| Compound | Space group | Case | Method | Result | experimental value |
|---|---|---|---|---|---|
| NbReO₅Cl₂ | P1, No. 1 | - | r²SCAN+rVV10 | crystal density 3.92 g/cc; energy above the lowest-energy combination of other phases 51 meV atom⁻¹; cohesion energy 5.41 eV per atom | - |
| sodium manganese trifluoride | I4/mcm, No. 140 | transition: Néel | r²SCAN+U fit to orders | Curie-Weiss temperature from energy mapping -116 K; spin-wave bandwidth (total-energy mapping method) 12 meV; magnon speed from a fit to the energies of magnetic configurations 4.7 km s⁻¹ | NaMnF3 (distorted perovskite, Pnma): Curie-Weiss temperature = -117 K (from high-temperature susceptibility) |
| CsAlF4 | P-62m | - | r²SCAN+rVV10 | K_0 43 GPa | - |
| Ra2YPaO6 | Fm-3m | - | DFT (r2SCAN) | ΔE_f -3.6 eV per atom | - |
| CaAu | Pnma, No. 62 | - | DFT-PBE | net spin moment 0.0 μ_B/atom | - |
| Rb₃NiO₂(O₂)₂ | P1̄, No. 2 | - | r²SCAN+U | crystal density 3.41 g/cc; energy above the lowest-energy combination of other phases 32 meV atom⁻¹ | - |
| HfIrSi | P-62m | - | DFT (r2SCAN) | calculated electronic band gap 0.0 eV | HfIrSi (C37 (Co2Si type), Pnma): band gap = 0 eV (a metal, no gap) |
| CsAu₂F₇ | Ccce, No. 68 | - | DFT (r2SCAN) | atomic volume 18 Å^3/atom | - |
| Mg2Ni6B | Fm-3m | - | DFT-PBE | crystal density 6.56 g/cc; energy above the lowest-energy combination of other phases 0 meV atom⁻¹; cohesion energy 4.47 eV per atom; density of states at the Fermi level 0.96 per eV per atom | - |
| LiAlOs2O8 | Cmmm | - | DFT (r2SCAN) | net spin moment 0.0 μ_B/atom | - |
| RbKNb₂O₆ | Imm2, No. 44 | - | hybrid DFT (HSE06) | calculated minimum vertical gap between the valence and conduction bands 4.08 eV; crystal density 5.04 g/cc | - |
| calcium pyroniobate | Cmc2₁, No. 36 | - | DFT (r2SCAN) | crystal density 4.39 g/cc; energy above the lowest-energy combination of other phases 22 meV atom⁻¹; cohesion energy 6.53 eV per atom | Ca2Nb2O7 (P21): density = 4.39 g/cm³ |